Compound & Space group & Functional & Result \\
\hline
Tl2MnIn2Cl6 & C2/m & r2SCAN+U+rVV10 & m$_h$* along b 0.54 m₀; m$_h$* (3° from a) 1.2 m₀ \\
MgGa$_2$GeN$_4$ & I$\bar{4}$2m & r2SCAN shifted to the HSE06 gap & lowest photon energy with direct absorption coefficient α$_{dir}$ ≥ 1 μm⁻¹ 3.48 eV; computed absorption onset energy minus bandgap 0.05 eV; lowest photon energy with direct absorption coefficient α$_{dir}$ ≥ 10 μm⁻¹ 4.35 eV; direct-transition absorption coefficient α(589 nm) 0.00 per μm; limiting efficiency of a 0.5-micrometre-thick solar cell based on the direct absorption spectrum 1.4 % \\
CaFeSi$_4$O$_{10}$ & P4/ncc & r2SCAN+U & electron occupation of the 3d subshell per iron atom 6.1; occupied Fe 3d band centre relative to the VBM -3.22 eV; electron occupation of the 3p subshell per silicon atom 0.9; occupied Si 3p band centre relative to the VBM -6.42 eV; electron occupation of the 2p subshell per oxygen atom 5.2; occupied O 2p band centre relative to the VBM -4.43 eV \\
Ti5Nb5As6 & Amm2 & r²SCAN & plasma energy ħω_p 1.66 eV; Fermi-surface rms average of v$_F$ 1.66 ×10⁵ m/s; interconnect figure of merit ρλ 32.3 ×10⁻¹⁶ Ω m²; minimum plasma frequency 1.57 eV; maximum plasma energy ħω_p 1.74 eV; ρ$_{0λ}$ along the best axis 30.1 ×10⁻¹⁶ Ω m² \\
SrMgZn & P2$_1$/c & r²SCAN & σ$_{abs}$/V for a small spherical nanoparticle in water at λ = 400–700 nm 29 μm²/μm³; σ$_{abs}$/V for a small spherical nanoparticle in water at λ = 700–1350 nm 4.1 μm²/μm³ \\
Li2YbVF8 & I-4 & r2SCAN+U & electron occupation of the 2p subshell per fluorine atom 5.6; occupied F 2p band centre relative to the VBM -4.11 eV \\
C26H32F2S2 & P-1 & r2SCAN+rVV10 & formation energy per atom -0.15 eV atom⁻¹ \\
YCd$_2$SbO$_6$ & R3 & r²SCAN & computed E$_g$ (direct) 2.51 eV; computed band-gap energy (incl. SOC) 2.49 eV \\